Calculated properties

| compound | symmetry | case | theory | volume per atom [A^3/atom] |
|---|---|---|---|---|
| AlSb₀.₉₆₄N₀.₀₃₆ | F4̄3m, #216 | disordered solid solution | r2SCAN+rVV10 | 28.1 |